DFT results

gaseous Ca(OH)⁻, singlet, anion of: hydroxocalcium / ωB97X-D3(BJ) / Ca-O distance: 2.045 Å
gaseous Ca(dmap)2, dmap: 1-dimethylamino-2-propoxo / PBE0-D3(BJ) / Ca-O distance (centre to ligand): 2.128 Å / Ca-N distance (centre to ligand): 2.514 Å / intrinsic atomic orbital charge on the central Ca: 1.81 e / Bader charge on the central Ca: 1.60 e